Formula, Space group, System, Functional, Remark, Result
vanadium disilicide, P6222, "free-standing (10-10) slab, 1.13 nm thick,, 17 atomic planes, both surfaces truncated at the Si plane 0.64 Å above the next Si plane, current in the [1-210] direction at 300 K, site-projected within atomic spheres", r2SCAN, "magnetic here, unlike the bulk, perhaps spuriously; functionals differ widely on its moments", proportion of the total ballistic conductance G_bal in atomic plane 13 from the top (a plane of silicon) 0.7 %; proportion of the total ballistic conductance G_bal in atomic plane 14 from the top (a plane of silicon) 0.6 %; proportion of the total ballistic conductance G_bal in atomic plane 15 from the top (a plane of vanadium) 23.7 %; proportion of the total ballistic conductance G_bal in atomic plane 16 from the top (a plane of silicon) 0.7 %; proportion of the total ballistic conductance G_bal in atomic plane 17 from the top (a plane of silicon) 5.8 %
molybdenum phosphide, P-6m2, "free-standing (11-20) slab, 1.13 nm thick,, 7-atomic-layer slab, ordered O adsorption on the top side at 5.6 × 10¹⁴ atoms/cm², conduction along [0001] at 300 K, site-projected within atomic spheres", r2SCAN, "magnetic here, unlike the bulk, perhaps spuriously; functionals differ widely on its moments", fraction of the ballistic conductance carried by the adsorbed O atoms 1.0 %; fraction of the ballistic conductance carried by layer 1 from the top (Mo/P) 12.3 %; fraction of the ballistic conductance carried by layer 2 from the top (Mo/P) 14.3 %; fraction of the ballistic conductance carried by layer 3 from the top (Mo/P) 14.1 %; fraction of the ballistic conductance carried by layer 4 from the top (Mo/P) 14.6 %; fraction of the ballistic conductance carried by layer 5 from the top (Mo/P) 12.3 %
Al2Sc, Fd-3m, "free-standing 1.09 nm thick (111) film, 9 atomic layers, both faces Al-terminated and cut 1.64 Å above the next Sc layer, 300 K, current along [10-1], by projection on atomic spheres", r2SCAN, -, proportion of the total ballistic conductance G_bal in atomic plane 1 from the top (a plane of aluminum) 7.3 %; proportion of the total ballistic conductance G_bal in atomic plane 2 from the top (a plane of scandium) 17.7 %; proportion of the total ballistic conductance G_bal in atomic plane 3 from the top (a plane of aluminum) 1.9 %; proportion of the total ballistic conductance G_bal in atomic plane 4 from the top (a plane of scandium) 20.9 %; proportion of the total ballistic conductance G_bal in atomic plane 5 from the top (a plane of aluminum) 4.5 %
copper dialuminide, I4/mcm, "free-standing (101) slab, 0.75 nm thick,, 12-atomic-layer slab, Al-terminated on both sides, unrelaxed spacing of 0.34 Å to the subsurface Cu layer, ordered N adlayer (4.3 atoms/nm²) on the top surface, T = 300 K, transport along [1-1-1], projected onto atomic spheres", r2SCAN, partly reconstructed from the ideal cut, proportion of the total ballistic conductance G_bal in atomic plane 6 from the top (a plane of aluminum) 5.9 %; proportion of the total ballistic conductance G_bal in atomic plane 7 from the top (a plane of aluminum) 5.2 %; proportion of the total ballistic conductance G_bal in atomic plane 8 from the top (a plane of copper) 13.7 %; proportion of the total ballistic conductance G_bal in atomic plane 9 from the top (a plane of aluminum) 5.8 %; proportion of the total ballistic conductance G_bal in atomic plane 10 from the top (a plane of aluminum) 5.7 %; proportion of the total ballistic conductance G_bal in atomic plane 11 from the top (a plane of copper) 15.8 %
purple plague, Fm-3m, "free-standing (100) slab, 2.9 nm thick,, 19-atomic-layer slab, Al termination on both surfaces, 300 K, current ∥ [011], atomic-sphere projection", r2SCAN, -, proportion of the total ballistic conductance G_bal in atomic plane 1 from the top (a plane of aluminum) 6.5 %; proportion of the total ballistic conductance G_bal in atomic plane 2 from the top (a plane of gold) 6.4 %; proportion of the total ballistic conductance G_bal in atomic plane 3 from the top (a plane of aluminum) 3.7 %; proportion of the total ballistic conductance G_bal in atomic plane 4 from the top (a plane of gold) 6.0 %; proportion of the total ballistic conductance G_bal in atomic plane 5 from the top (a plane of aluminum) 3.7 %; proportion of the total ballistic conductance G_bal in atomic plane 6 from the top (a plane of gold) 6.3 %
cobalt, Fm-3m, "freestanding NW (wire axis ∥ [110], D = 0.99 nm), 18 atoms per unit cell, T = 300 K, transport along the wire axis, projected onto atomic spheres", PBEsol, a lower magnetic state may have been missed, fraction of the ballistic conductance carried by undercoordinated atoms 70.0 %
iridium monosilicide, Pnma, "free-standing (001) slab, 3.14 nm thick,, 40-atomic-layer slab, Si-terminated on both sides, unrelaxed spacing of 0.89 Å to the subsurface Ir layer, T = 300 K, transport along [010], projected onto atomic spheres", r2SCAN, -, proportion of the total ballistic conductance G_bal in atomic plane 13 from the top (a plane of silicon) 0.3 %; proportion of the total ballistic conductance G_bal in atomic plane 14 from the top (a plane of iridium) 4.7 %; proportion of the total ballistic conductance G_bal in atomic plane 15 from the top (a plane of iridium) 4.8 %; proportion of the total ballistic conductance G_bal in atomic plane 16 from the top (a plane of silicon) 0.4 %; proportion of the total ballistic conductance G_bal in atomic plane 17 from the top (a plane of silicon) 0.3 %; proportion of the total ballistic conductance G_bal in atomic plane 18 from the top (a plane of iridium) 4.8 %
Al3Hf, I4/mmm, "freestanding NW (wire axis ∥ [110], D = 0.79 nm), TiAl3-type D0_22 lattice, Al12Hf4 per 16-atom wire period, temperature 300 K, current along the axis, atom-projected onto spheres", r2SCAN, "magnetic here, unlike the bulk, perhaps spuriously; another spin state competes; very sensitive to the Fermi level", fraction of the ballistic conductance carried by undercoordinated atoms 98.0 %
niobium, Im-3m, "free-standing (110) slab, 0.7 nm thick,, 3-atomic-layer slab, ordered H adsorption on the top side at 6.4 × 10¹⁴ atoms/cm², conduction along [1-1-1] at 300 K, site-projected within atomic spheres", r2SCAN, -, fraction of the ballistic conductance carried by the adsorbed H atoms 0.2 %; fraction of the ballistic conductance carried by layer 1 from the top 36.7 %; fraction of the ballistic conductance carried by layer 2 from the top 22.7 %; fraction of the ballistic conductance carried by layer 3 from the top 40.4 %
titanium, P63/mmc, "free-standing (10-11) slab, 1.78 nm thick,, N = 16 atomic layers, both surfaces ending in Ti, truncated 0.37 Å above the next plane, T = 300 K, J ∥ [1-210], atomic-sphere-projected weights", r2SCAN, "magnetic here, unlike the bulk, perhaps spuriously; functionals differ widely on its moments", fraction of the ballistic conductance carried by layer 1 from the top 5.2 %; fraction of the ballistic conductance carried by layer 2 from the top 7.0 %; fraction of the ballistic conductance carried by layer 3 from the top 5.2 %; fraction of the ballistic conductance carried by layer 4 from the top 5.4 %; fraction of the ballistic conductance carried by layer 5 from the top 6.6 %; fraction of the ballistic conductance carried by layer 6 from the top 6.7 %
Os2Al3, I4/mmm, "free-standing 0.77 nm diameter [110] nanowire, 15 atoms per repeat, as Al9Os6, 300 K, current along the wire, by projection on atomic spheres", r2SCAN, "magnetic here, unlike the bulk, perhaps spuriously; another spin state competes", fraction of the ballistic conductance carried by undercoordinated atoms 100 %
tantalum arsenide, I41md, "free-standing (001) slab, 2.93 nm thick,, asymmetric slab of 20 atomic layers, Ta-terminated top surface, T = 300 K, transport along the lower-conductance in-plane <100> direction, projected onto atomic spheres", r2SCAN, "magnetic here, unlike the bulk, perhaps spuriously", proportion of the total ballistic conductance G_bal in atomic plane 7 from the top (a plane of tantalum) 5.1 %; proportion of the total ballistic conductance G_bal in atomic plane 8 from the top (a plane of arsenic) 0.7 %; proportion of the total ballistic conductance G_bal in atomic plane 9 from the top (a plane of tantalum) 3.8 %; proportion of the total ballistic conductance G_bal in atomic plane 10 from the top (a plane of arsenic) 0.7 %; proportion of the total ballistic conductance G_bal in atomic plane 11 from the top (a plane of tantalum) 4.4 %; proportion of the total ballistic conductance G_bal in atomic plane 12 from the top (a plane of arsenic) 0.7 %